Computed values

* Ce₃AsS₃ (P2₁3, cubic): r2SCAN density 5.83 g/cm³, energy above competing phases 7 meV/atom, cohesive energy 5.60 eV/atom